DFT results

r²SCAN predicts that a neutral native Pt interstitial (Ptᵢ) in trigonal Sr₆RhPt (P3̄1c) (pure-element reservoirs, 32-atom supercell) has an E_form of -1.53 eV.
PBEsol+DMFT gives a (100)-oriented surface of tetragonal FeCoGa (I4mm) (film thickness 5.7 Å) a calculated E_gap of 0.00 eV.
r2SCAN+rVV10 predicts that monoclinic Mo₄Se₂STe₅ (Cm) has an E_f of -0.47 eV per atom.
HSE gives FrYO2 (P63/mmc) a calculated max. energy gap near E_F of 3.980 eV and a calculated energy gap between occupied and unoccupied states of 3.980 eV.
r2SCAN+rVV10 predicts that CaZnSO (Pmm2) (remark: doubtful: it includes the strain energy of another functional's geometry) has a CaZnO₂–CaZnS₂ mixing energy (Pmmn endmembers as reference) of 224.4 meV per atom.
r²SCAN gives a substitutional In impurity at the Ru site (In_Ru) in hexagonal RuCo₂Ni (P6̄m2) (1/9 substitution) a lattice parameter a of 2.574 angstrom, a lattice constant c of 8.235 angstrom, an average distance from the dopant site to its 12 nearest neighbors of 2.645 angstrom and a relative change in volume per atom of 1.746 %.
r²SCAN gives rock-salt AlAs (Fm-3m) a lattice parameter a of 5.258 angstrom, a mass density of 4.655 g/cm³, a ⟨d_NN⟩ of 2.629 angstrom and an average distance from As to its 6 nearest neighbors of 2.629 angstrom. As measured, AlAs (F-43m) has a density of 3.79 g/cm³ (298 K).
HSE predicts that a neutral Si-on-Ge antisite in GeSi5 (P63mc) (48-atom cell, Ge-rich) has an E_form of -0.08 eV.
GGA-PBEsol gives the (110) surface of NiAu3 (P4/mmm) (4.1 Å film) a mean density of states in a window of roughly ±0.2 eV centred on E_F of 1.194 states/eV per atom, a degree of spin polarisation around E_F of -63.76 % and a maximum site-projected spin moment of 0.473 μB.
GGA-PBEsol predicts that a substitutional Ge impurity at the In site (Ge_In) (site 2 of 2) in tetragonal Pd₁₂AuIn₃ (P4/mmm) (1/6 substitution) has an energy of substitution of 0.28 eV.
r2SCAN+SOC gives a neutral Zr antisite on the Hf site (Zr_Hf) in orthorhombic HfZr₃ (Pmm2) (supercell size: 32 atoms) a mean density of states in a window of roughly ±0.4 eV centred on E_F of 0.980 states/eV per atom.
r2SCAN+D3(BJ)-ATM+SOC predicts that a (112̄0)-oriented surface of rhombohedral SrTiO₃ (R3̄) (film thickness 10.7 Å) has a CBM depth below vacuum of 2.01 eV. As measured, SrTiO3 (Pm-3m) has an electron affinity of 3.9 eV.
GGA-PBEsol predicts that orthorhombic Au₄CdSb₃ (Cmmm) has an atomic volume of 22.3 Å3/atom.
rev-vdW-DF2 gives a substitutional Ba impurity at the K site (Ba_K) in triclinic KGeTe₃ (P1̄) (1/6 substitution) (remark: doubtful: it includes the strain energy of another functional's geometry) an energy of substitution of -1.12 eV.
PBEsol+DMFT predicts that a substitutional Cd impurity at the Mn site (Cd_Mn) in rhombohedral MnPdTe (R3m) (1/8 substitution) has a max. long-lived d moment (PM state) of 4.197 μB and a largest unscreened (instantaneous) d-shell local moment of 4.252 μB.
SCAN predicts that a neutral Ge-on-Ir antisite (10-fold site) in TiIrGe (P-62c) (36-atom cell) has a mean density of states in a window of roughly ±0.4 eV centred on E_F of 0.445 states/eV per atom.